We ran DFT-PBE on OsAl₃ [P6₃/mmc] and found that its volume per atom is 15.7 Å³ per atom. When NaCu₄Sb₂ [R-3m] is calculated with DFT-r2SCAN, the volume per atom is 18.9 Å³ per atom.